| crystal | system | functional | remark | harmonic wavenumber [cm⁻¹] |
|---|---|---|---|---|
| α-cristobalite SiO2(101) slab bearing 4.9 single silanols (≡Si-OH) per square nanometer of surface | band of the N-H stretch of NH bonded to Hf and N (one mode per cell) at the reacting site after the step O-HfCl3* + N2H4 → O-HfCl2(NHNH2)* + HCl (earlier: HfCl4 binds at O-H and loses Cl as HCl), 1.6 nm² surface cell | PBEsol | such values missed their lab check in r2SCAN+rVV10; the product may have lower forms | 3400 |